Calculated properties

Q: What does r2SCAN+D3 give for Ta3SeS8 [P21/m]?
A: The heat of formation is -0.90 eV atom⁻¹.

Q: What does r2SCAN meta-GGA give for Co3RhO6 [R3]?
A: The heat of formation is -1.20 eV atom⁻¹.

Q: What does r2SCAN meta-GGA give for ZnIn3Pb3 [P4/nmm]?
A: The heat of formation is 0.02 eV atom⁻¹.

Q: What does r2SCAN meta-GGA give for CaRh2O4 [P4122]?
A: The heat of formation is -1.60 eV atom⁻¹.

Q: What does r2SCAN meta-GGA give for BaCaSiO3(CN2) [Cc]?
A: The heat of formation is -2.23 eV atom⁻¹.

Task: estimate the r2SCAN meta-GGA result for Li2Nb3N4 [R-3m].
Answer: heat of formation -1.05 eV atom⁻¹

Task: estimate the r2SCAN meta-GGA result for KIrAs [P4/nmm].
Answer: heat of formation -0.47 eV atom⁻¹

Task: estimate the r2SCAN+rVV10 result for Pt3S4 [Cmmm].
Answer: heat of formation -0.32 eV atom⁻¹